First-principles data

Ga on Ge's site next to Si on Ge's site in rutile GeO2 [P42/mnm] (charge -1, C2v symmetry) was studied in HSE06 at r²SCAN's lattice, where its average Si–O bond length over 4 bonds to the defect Si equals 1.779 Å. Within ωB97M-V/SMD//B3LYP-D4 with no outer waters, the aqueous conversion of [Mn(CH2N5)(OH)(H2O)4] (distorted octahedral, sextet, ligand bound by 1 ring N) to [Mn(CH2N5)(OH)(H2O)2] (tetrahedral, sextet, ligand bound by 1 ring N) (balanced by liquid water; ligand, in any protonation state: 5-aminotetrazolate) (remark: not checked against measurements) is found to have a standard Gibbs energy change at 25 °C of 5.8 kJ/mol.